Computed values

With r2SCAN+D3(BJ)-ATM, we obtain for Cu1 Nb2 Se6 (space group No. 12) a density of states within about 0.2 eV of the Fermi level of 0.379 states/eV per atom.
Calculations on a neutral La vacancy (site 2 of 2) in La3TiAl2O9 (space group Cmmm) (30-atom cell) with BEEF-vdW yield a density of states within about 0.4 eV of the Fermi level of 0.401 states/eV per atom, a net spin moment of the cell of 0.038 μB and a largest spin moment on one atom of 0.004 μB.
Calculations on K2 Ni4 Se3 Te1 (space group No. 38) with PBEsol+DMFT yield a calculated band gap of 0.00 eV.
With LAK, we obtain for Ag1 Al2 Ni3 (space group No. 123) a calculated band gap of 0.00 eV.
With r2SCAN meta-GGA, we obtain for Co1 Mg1 N1 Ni2 (space group No. 123) a lattice constant a of 3.813 Å, a lattice constant c of 3.727 Å, a density of 6.579 g/cm³, a mean distance to the nearest neighbour of 2.041 Å and a mean distance from Co to its 2 nearest neighbours of 1.863 Å.
With BEEF-vdW, we obtain for Ca2CoNiN2 (space group P42/mnm) a density of states within about 0.4 eV of the Fermi level of 0.464 states/eV per atom, a spin polarisation near the Fermi level of 8.78 % and a largest spin moment on one atom of 0.896 μB.
With GGA-PBEsol, we obtain for Sn(Hf) (site 2 of 3) in Hf3 N7 Nb2 Zr2 (space group No. 160) (11.1% Sn doping) a lattice constant a of 3.179 Å, a lattice constant c of 54.44 Å, a mean distance from the doped site to its 6 nearest neighbours of 2.238 Å and a change in volume per atom of 0.785 %.
Calculations on the (10-11) surface of InGeBr3 (space group R-3) (12.2 Å film) with GGA-PBEsol yield a surface energy of 0.11 J/m2.
Calculations on a (10-10) slab of Ni5 Si1 (space group No. 189) (11.0 Å thick film) with SevenNet-0 (machine-learned potential) yield a surface energy of 1.86 J/m2.
With HSE03, we obtain for a (100) slab of Fr1 Hg1 Li1 Se2 (space group No. 119) (8.8 Å thick film) an ionization energy of 5.34 eV.
With MACE-MPA-0 (machine-learned potential), we obtain for Pt4Zn2SiGe (space group Pm) an energy of mixing from Pt2ZnSi and Pt2ZnGe in the P21/m structure of 9.185 meV/atom.
Calculations on neutral V(Ta) (14-fold site) in Ir1 Ta8 (space group No. 139) (27-atom supercell, Ta-rich conditions) with PET-MAD-S 1.6 (machine-learned potential) yield a formation energy of 2.65 eV.